Calculated properties

Within r2SCAN, TmMn4Ge2 (P42/mnm) (remark: 4f moments left out) is found to have a lead of parallel spins over the best other order of -218 meV per magnetic atom.
Within r2SCAN+U, Li5Fe3O8 (F222) is found to have a lead of parallel spins over the best other order of -14 meV per magnetic atom.